{"formula": "ZrCl4 (zirconium(IV) chloride)", "sg": "No. 18", "xc": "r2SCAN+rVV10", "shear modulus [GPa]": 10, "Young's modulus [GPa]": 24}
{"formula": "filled skutterudite Fe4P12Tb", "xc": "r²SCAN", "shear modulus [GPa]": 128, "Young's modulus [GPa]": 305}
{"formula": "Co5FeMn2Sn2", "sg": "No. 139", "xc": "r²SCAN", "shear modulus [GPa]": 51, "Young's modulus [GPa]": 134}
{"formula": "Cs2Bi6O3S6Cl2", "sg": "C2/m", "xc": "r2SCAN+rVV10", "shear modulus [GPa]": 19, "Young's modulus [GPa]": 51}
{"formula": "HfO6V2", "sg": "No. 12", "xc": "r2SCAN+U+rVV10", "shear modulus [GPa]": 42, "Young's modulus [GPa]": 102}
{"formula": "HfMn2O7", "sg": "No. 205", "xc": "r²SCAN", "shear modulus [GPa]": 29, "Young's modulus [GPa]": 77}
{"formula": "La3SiTe2", "sg": "No. 15", "xc": "r2SCAN+rVV10", "shear modulus [GPa]": 34, "Young's modulus [GPa]": 85}
{"formula": "InK5Mo4O16", "sg": "No. 15", "xc": "r²SCAN", "shear modulus [GPa]": 19, "Young's modulus [GPa]": 49}
{"formula": "CsIn2Se6Y3", "sg": "No. 2", "xc": "r2SCAN+rVV10", "shear modulus [GPa]": 16, "Young's modulus [GPa]": 40}
{"formula": "LiMgInTeO6", "sg": "Pna21", "xc": "r2SCAN+rVV10", "shear modulus [GPa]": 47, "Young's modulus [GPa]": 126}
{"formula": "Ga4In6KO16Tl", "sg": "No. 10", "xc": "r²SCAN", "shear modulus [GPa]": 65, "Young's modulus [GPa]": 172}
{"formula": "MgO4SiV", "sg": "No. 91", "xc": "r2SCAN+U", "shear modulus [GPa]": 116, "Young's modulus [GPa]": 292}